monoclinic La1 Lu1 Na2 S4 (space group C2/m, No. 12), (010) face, 6.1 Å thick layer by DFT (PBE) → mean distance to the nearest neighbour 2.702 Å, distance between the film's outermost nuclei 4.213 Å, shortest distance between two atoms 2.534 Å
trigonal Cd2 Se1 Te1 (space group P3m1, No. 156), (11-20) face, 11.3 Å thick layer by WC → electron affinity 4.1 eV
cubic Mg4 Se3 Te1 (space group P-43m, No. 215), substitutional arsenic on the selenium site (AsSe), 1/12 substitution by DFT (PBEsol) → lattice constant a 6.065 Å, mean distance from the doped site to its 4 nearest neighbours 2.612 Å, change in volume per atom 0.184 %
cubic Hf1 Ti1 W4 (space group F-43m, No. 216), neutral antisite tungsten on the hafnium sublattice (WHf), 24-atom supercell by DFT (PBE) → density of states within about 0.4 eV of the Fermi level 0.527 states/eV per atom
hexagonal C1 Cr1 Mo1 N1 (space group P-6m2, No. 187), (11-20) face, 4.2 Å thick layer by DFT (PBEsol) (remark: doubtful) → work function 4.2 eV
monoclinic Ge3 Si7 (space group Cm, No. 8), substitutional phosphorus on the silicon site (PSi) (site 6 of 7), 1/21 substitution by DFT-LDA → lattice constant a 12.74 Å, lattice constant b 3.869 Å, lattice constant c 9.398 Å, mean distance from the doped site to its 4 nearest neighbours 2.326 Å, change in volume per atom -0.828 %
B2 CaCd, (110) face, 8.0 Å thick layer by RPBE (remark: doubtful) → density of states within about 0.2 eV of the Fermi level 0.759 states/eV per atom
Ti2GaC MAX phase (space group P63/mmc, No. 194) by DFT (PBEsol) → density of states within about 0.4 eV of the Fermi level 0.375 states/eV per atom